Calculated properties

| Crystal | Case | Method | Remark | Result |
|---|---|---|---|---|
| a-Si₃N₄ with 4.3 NH₂/nm² and 4.3 NH/nm² | reaction [C4H8O]* + Mo(CO)6 → [C4H8O]Mo(CO)5* + CO at a full inhibitor layer of butanal (bound by butanal → C4H8O*; 0.9 per nm²), cell footprint 1.16 nm² | rev-vdW-DF2//r²SCAN+rVV10 | not checked against measurements; its edge-sharing tetrahedra may be unusually reactive; one patch of a glass that a learned potential made; the separated products may be too high; the slab has a lower form | reaction energy from the separated reactants to the separated products 1.59 eV |
| native-oxide model for ruthenium consisting of a disordered RuO₂ layer on Ru(0001) with 3.8 OH per square nanometre | reaction [C2H3O2]* + Ru(tmm)(CO)3 → [C2H3O2]Ru(tmm)(CO)2* + CO (Ru(tmm)(CO)3 = tricarbonyl(trimethylenemethane)ruthenium) at a full inhibitor layer of acetic acid (bound by AcOH + OH* → C2H3O2* + H2O; 3.8 per nm²), less one molecule per cell,, cell footprint 1.57 nm² | r²SCAN+rVV10 | not checked against measurements; one patch of a glass that a learned potential made; the reference layer relaxed to a lower form | ΔE_rxn (separated reactants → adsorbed products) 0.72 eV; reaction energy from the separated reactants to the separated products 1.00 eV |